## Y2ScAg6 (C2/m, #12)
r2SCAN results
remark: elastically unstable
ρ: 7.77 g/cm³

## Bi3CuO6 (Cmc21, #36)
r2SCAN results
ρ: 8.99 g/cm³

## In8Bi (I4/mmm, #139)
r2SCAN results
ρ: 7.61 g/cm³

## NaMnCm3Ti3O12 (P1, #1)
r²SCAN+U results
ρ: 8.08 g/cm³
net magnetic moment: 0.00 μB per formula unit
DFT+SOC formation energy: -3.239 eV/atom

## alpha-NaOH (Cmcm)
r²SCAN+rVV10 results
remark: elastically unstable
ρ: 2.17 g/cm³
measured: density 2.03 g/cm³

## LaPd2ZnGa (I-4m2, #119)
r2SCAN results
remark: elastically unstable
ρ: 8.21 g/cm³

## Cu2Ti3Nb(PO4)6 (R3, #146)
r²SCAN+U results
ρ: 3.42 g/cm³

## SrLa(BO3)2 (C2/c, #15)
r2SCAN results
ρ: 4.14 g/cm³

## Li2CaTa2O7 (Cmcm, #63)
r2SCAN results
ρ: 6.37 g/cm³

## Sc5In2Si2 (Cmce, #64)
r2SCAN results
ρ: 4.43 g/cm³

## BaSrSnSe4 (Ama2, #40)
r²SCAN+rVV10 results
ρ: 4.85 g/cm³

## T-gadolinium orthotantalate
r2SCAN results
remark: elastically unstable
ρ: 8.72 g/cm³

## ZrFe4P2 (P42/mnm, #136)
r2SCAN results
ρ: 6.96 g/cm³

## uranium diarsenide (Pnma, #62)
r2SCAN results
ρ: 9.69 g/cm³

## HfVAl (Imma, #74)
r2SCAN results
ρ: 8.16 g/cm³

## Ca2Pt3AlGe4 (P-4m2, #115)
r2SCAN results
ρ: 8.69 g/cm³